r²SCAN predicts that Sn4CuPtLa2 (Amm2, no. 38) has a reflectance (450 nm) of 51 %, a reflectance (550 nm) of 51 %, a reflectance (633 nm) of 55 % and a reflectance (650 nm) of 56 %.
r²SCAN predicts that MgSrBaSi2O7 (P2_1, no. 4) has a nearest neighbours (Si–O) of 1.61 Å, a nearest neighbours (Mg–O) of 1.95 Å, a nearest neighbours (Sr–O) of 2.54 Å and a nearest neighbours (Ba–O) of 2.68 Å.
r²SCAN predicts that D03 SnNi3 has an interband ε2 (3 eV) of 6.1 and an interband ε2 (5 eV) of 7.8.
r²SCAN predicts that Sn5RhBa (P4/mmm, no. 123) has a reflectance (450 nm) of 62 %, a reflectance (550 nm) of 63 %, a reflectance (633 nm) of 62 % and a reflectance (650 nm) of 62 %.
r²SCAN gives Ga3PdIr2 (P4/mmm, no. 123) an interband ε2 (3 eV) of 12 and an interband ε2 (5 eV) of 7.1.
r²SCAN+U gives FeO (C2/c, no. 15) a bulk modulus of 162 GPa. Measurements on FeO (wüstite, Fm-3m) find a bulk modulus of 154 GPa (298 K, Drickamer press XRD compression).
r²SCAN predicts that Ga5Co2 (P6_3/mmc, no. 194) has a mean Bader basin volume (Co) of 13.1 Å³ and a mean Bader basin volume (Ga) of 14.0 Å³.
r²SCAN predicts that Rh2TaScSb2 (Pmn2_1, no. 31) has a quadrupole coupling size (Ta) of 229 MHz and a highest NQR line (Ta) of 45.5 MHz.
r²SCAN+rVV10 predicts that BeLuKTe3 (Cmcm, no. 63) has a calculated band gap of 1.60 eV.
r²SCAN + spin-orbit coupling predicts that SrNa5Cl7 (Cmcm, no. 63) has a r2SCAN gap with the coupling of 5.89 eV.
r²SCAN gives Y3Ir2Ga9 (Immm) a reflectance (450 nm) of 54 %, a reflectance (550 nm) of 54 %, a reflectance (633 nm) of 60 % and a reflectance (650 nm) of 59 %.
r²SCAN gives Zn4Pd2Ni (I4/mmm, no. 139) an absorption of a small sphere in water (400 to 700 nm) of 26 μm²/μm³ and an absorption of a small sphere in water (700 to 1350 nm) of 4.6 μm²/μm³.